Simulation summary

[PBEsol] trigonal Zn3Se2Te (space group P3m1): C13 = 35.19 GPa, C33 = 108.5 GPa, C44 = 23.19 GPa, Poisson's ratio (Hill) = 0.304, aggregate compressional wave velocity VP = 4.145 km s⁻¹, transverse elastic wave velocity in the polycrystal = 2.200 km s⁻¹
[PBEsol] tetragonal GaInHgTe4 (space group I-4): C13 = 21.83 GPa, C33 = 42.31 GPa, C44 = 21.30 GPa, Poisson's ratio (Hill) = 0.263, aggregate compressional wave velocity VP = 2.809 km s⁻¹, transverse elastic wave velocity in the polycrystal = 1.593 km s⁻¹
[rVV10] trigonal Bi4SnS7 (space group P-3m1): C13 = 24.97 GPa, C33 = 45.87 GPa, C44 = 23.53 GPa, Poisson's ratio (Hill) = 0.257
[PBEsol] trigonal ScLuRb2S4 (space group P-3m1): C13 = 27.12 GPa, C33 = 96.86 GPa, C44 = 30.10 GPa, Poisson's ratio (Hill) = 0.242, aggregate compressional wave velocity VP = 4.537 km s⁻¹, transverse elastic wave velocity in the polycrystal = 2.647 km s⁻¹
[PBEsol] rhombohedral Bi2AuK4Rb (space group R-3m): C13 = 4.74 GPa, C33 = 36.03 GPa, C44 = 1.12 GPa, Poisson's ratio (Hill) = 0.361
[PBEsol] rhombohedral ordered Mg0.5Hg0.5S (space group R3m): C13 = 40.95 GPa, C33 = 87.26 GPa, C44 = 14.24 GPa, Poisson's ratio (Hill) = 0.371, aggregate compressional wave velocity VP = 4.013 km s⁻¹, transverse elastic wave velocity in the polycrystal = 1.816 km s⁻¹
[PBEsol] VMn3In2C2 (space group P3m1): C13 = 100.3 GPa, C33 = 260.5 GPa, C44 = 94.52 GPa, highest spin moment of any atom = 2.062 μB, Poisson's ratio (Hill) = 0.253, aggregate compressional wave velocity VP = 5.937 km s⁻¹
[rVV10] trigonal Sr2SeI2 (space group P-3m1): C13 = 13.38 GPa, C33 = 29.47 GPa, C44 = 8.58 GPa, Poisson's ratio (Hill) = 0.285
[rev-vdW-DF2] trigonal ZnPb2I6 (space group P-31m): C13 = 6.88 GPa, C33 = 17.13 GPa, C44 = 4.04 GPa, Poisson's ratio (Hill) = 0.305
[LDA] Sr2SCl2 (space group R-3m): C13 = 29.71 GPa, C33 = 49.42 GPa, C44 = 20.19 GPa, Poisson's ratio (Hill) = 0.305
[PBEsol] InCdVBr6 (space group P312): C13 = 11.59 GPa, C33 = 15.78 GPa, C44 = 8.42 GPa, highest spin moment of any atom = 1.921 μB, Poisson's ratio (Hill) = 0.323, aggregate compressional wave velocity VP = 2.437 km s⁻¹
[PBEsol] Al4NPAs2 (space group P-4m2): C13 = 70.60 GPa, C33 = 113.9 GPa, C44 = 56.85 GPa, Poisson's ratio (Hill) = 0.282, Vickers hardness HV from an empirical formula = 7.140 GPa, aggregate compressional wave velocity VP = 6.737 km s⁻¹
[PBEsol] tetragonal Pt2RhSc (space group P4/mmm): C13 = 166.7 GPa, C33 = 336.1 GPa, C44 = 144.5 GPa, Poisson's ratio (Hill) = 0.279, aggregate compressional wave velocity VP = 5.058 km s⁻¹, transverse elastic wave velocity in the polycrystal = 2.803 km s⁻¹
[PBEsol] TlHgInCl6 (space group P312): C13 = 14.30 GPa, C33 = 17.10 GPa, C44 = 7.59 GPa, Poisson's ratio (Hill) = 0.365, aggregate compressional wave velocity VP = 2.438 km s⁻¹, transverse elastic wave velocity in the polycrystal = 1.123 km s⁻¹
[PBEsol] tetragonal Ni8Pd (space group I4/mmm): C13 = 182.8 GPa, C33 = 306.1 GPa, C44 = 138.4 GPa, highest spin moment of any atom = 0.691 μB, Poisson's ratio (Hill) = 0.305, aggregate compressional wave velocity VP = 6.062 km s⁻¹
[vdW-DF-C09] tetragonal MgTl2SiS4 (space group I-42m): C13 = 20.20 GPa, C33 = 104.7 GPa, C44 = 11.54 GPa, Poisson's ratio (Hill) = 0.320